* MgHfCu<sub>4</sub> (space group F-43m, no. 216): DFT-r2SCAN a-axis length 6.972 Å, mass per unit volume 8.957 g/cc, avg. NN distance r<sub>NN</sub> 2.603 Å
* Si<sub>5</sub>C (space group P3m1, no. 156), +1.6% isotropic strain within the (0001) plane: DFT-r2SCAN a-axis length 3.655 Å, cell parameter along the c axis 8.922 Å, mass per unit volume 2.452 g/cc, avg. NN distance r<sub>NN</sub> 2.144 Å, min. Si–1NN distance 1.913 Å, longest Si bond length in the first coordination shell 2.342 Å
* InAl3As4 (space group I4/mmm): DFT-r2SCAN a-axis length 5.393 Å, cell parameter along the c axis 10.75 Å, mass per unit volume 5.261 g/cc, avg. NN distance r<sub>NN</sub> 2.635 Å
* VCrNi<sub>8</sub> (space group P4/m, no. 83), -1.2% isotropic strain within the (001) plane: DFT-r2SCAN a-axis length 5.486 Å, cell parameter along the c axis 3.499 Å, mass per unit volume 9.024 g/cc, avg. NN distance r<sub>NN</sub> 2.440 Å, min. Cr–1NN distance 2.440 Å, longest Cr bond length in the first coordination shell 2.454 Å